First-principles data

compound & symmetry & system & theory & remark & result \\
\hline
Ba4Nb2O9 & P63/m & (0001) surface & r²SCAN & - & EA (semi-local DFT) -0.70 eV; E_vac − E_VBM (semilocal DFT) 3.49 eV \\
Mg16PS15 & Fmm2, orthorhombic & - & r2SCANh & - & enthalpy of formation -1.56 eV/atom \\
FeGeSbO6 & P-31c, trigonal & - & r2SCAN+U & - & mean atomic volume 10.5 Å^3/atom \\
BaLaSn & I4/mmm & - & r²SCAN & - & shear modulus μ 19 GPa; E 47 GPa \\
AlAsO3 & R-3, rhombohedral & - & r²SCAN & - & K0 43 GPa \\
MnMoN2 (011) & Pbcm, orthorhombic & - & r²SCAN & perhaps lowered by a distortion & γ_surf 2.35 J/m² \\
L12 FeNi3 & Pm-3m, cubic & - & r²SCAN & - & K0 210 GPa \\
wurtz-stannite Cu2HgSiS4 & - & pair: Cu Hg & PET-MAD, in a cluster expansion on structures that the potential relaxed and DFT didn't & - & order–disorder transition temperature from an MLIP-based cluster expansion 1150 K; complete disordering temperature (MLIP-based cluster expansion) 3610 K; proportion of antisites at 1000 K predicted by a cluster expansion of machine learning interatomic potential energies 17.6 %; ordering energy ΔE_ord (CE trained on ML potential energies) 25 meV per atom \\
Ge2S & Cmcm, orthorhombic & - & r2SCAN+D4 & - & enthalpy of formation -0.12 eV/atom \\
Sr3Al2O6 & I4/mmm, tetragonal & - & G0W0@r2SCAN & - & calculated difference between the direct and fundamental G0W0 band gaps without excitonic effects 0.20 eV \\
Mn3CoB4 & Pm, monoclinic & - & r²SCAN & - & Wulff shape elongation 1.06; Wulff shape flatness 1.09; relative area of the most exposed facet family in the Wulff construction 36 %; weighted surface energy γ̄ (Wulff shape) 2.36 J/m²; formation energy of a 5-nanometer particle -0.227 eV/atom; particle sphericity from the Wulff construction 0.92 \\
ZnGeTeO6 & P312, trigonal & - & r²SCAN & with most of the surface rearranged & Wulff shape elongation 1; Wulff shape flatness 2.16; relative area of the most exposed facet family in the Wulff construction 37 %; weighted surface energy γ̄ (Wulff shape) 0.995 J/m²; formation energy of a 5-nanometer particle -1.341 eV/atom; particle sphericity from the Wulff construction 0.87 \\
Ca2Co3O8 & C2/m & - & r²SCAN & the magnetic order is undecided & highest magnetic moment on any atom 0.71 Bohr magnetons; magnetization 0.24 T \\
τ-Zr2Ni21B6 & - & - & r²SCAN & - & calculated band gap 0.00 eV \\
ThWSn2 & Pnma, orthorhombic & - & r2SCAN+rVV10 & - & net spin moment 0.00 Bohr magnetons per atom \\
CuHg2GaSe4 & I-42m, tetragonal & - & HSEsol & - & enthalpy of formation -0.46 eV/atom \\